| crystal | space group | system | theory | remark | result |
|---|---|---|---|---|---|
| low quartz (SiO2) | - | Hf_i defect, in the lowest-energy configuration along its migration path | hybrid DFT (HSE06) | depends on the cell's size; a rival form or path lies close; not checked against measurements | relaxation volume at charge +4, Fermi level at the top of the valence band -38.4 Å³; Ω_rel for q = +4 with EF at the conduction-band minimum 29.0 Å³ |
| 4H-SiC | P6_3mc | B_C-B_Si complex, most stable geometry for each charge state | DFT (r2SCAN) | not checked against measurements | relaxation volume ΔV_rel of the 0 charge state 0.0 Å³; slope of the defect formation energy versus biaxial strain in the (001) plane (tensile positive) for charge state 0 14 meV/%; strain derivative of the defect formation energy for uniaxial stress along [100] (tensile strain positive), charge state 0, minimum over defect orientations -8 meV/%; rate of change of the formation energy with uniaxial-stress tensile strain along [100], q = 0, highest value over orientations 13 meV/% |
| C54 TiSi2 | - | In_Ti defect | RPBE | not checked against measurements | defect relaxation volume 11.3 Å³; formation energy sensitivity to equibiaxial tensile strain in the (001) plane, ∂E_form/∂ε -125 meV/%; strain derivative of the defect formation energy under uniaxial tension along [100] -25 meV/% |
| cubic diamond (C) | - | Au_i defect, in the lowest-energy configuration along its migration path | hybrid DFT (HSE06) | the same calculation in r2SCAN missed its lab check | relaxation volume at charge -1, Fermi level at the top of the valence band 25.3 Å³; Ω_rel for q = -1 with EF at the conduction-band minimum 24.5 Å³ |